{"compound": "ZnNa3H5", "space_group": "I4/mcm", "method": "DFT-r2SCAN", "volumetric mass density [g cm⁻³]": 2.10, "ΔE vs. competing phases [meV atom⁻¹]": 8, "atomization energy per atom [eV per atom]": 2.06}
{"compound": "Cu4TlBr5", "space_group": "I-4", "method": "r²SCAN+rVV10", "volumetric mass density [g cm⁻³]": 5.64, "atomization energy per atom [eV per atom]": 3.02}
{"compound": "iron monotelluride", "space_group": "Cmme", "observed": "FeTe (P4/nmm): density = 6.8 g/cm³, cohesive energy = 650 kJ/mol (heats of formation)", "method": "r²SCAN+rVV10", "volumetric mass density [g cm⁻³]": 6.06, "ΔE vs. competing phases [meV atom⁻¹]": -25, "atomization energy per atom [eV per atom]": 3.82}
{"compound": "ZnWO4", "space_group": "P2/c", "observed": "density = 7.87 g/cm³", "method": "DFT-r2SCAN", "volumetric mass density [g cm⁻³]": 7.91, "ΔE vs. competing phases [meV atom⁻¹]": -54, "atomization energy per atom [eV per atom]": 5.61}